Simulation summary

At the LDA level, PbAu2P2 [No. 63] shows an electronic DOS in a window of about ±0.4 eV centered on the Fermi energy of 0.311 states/eV per atom.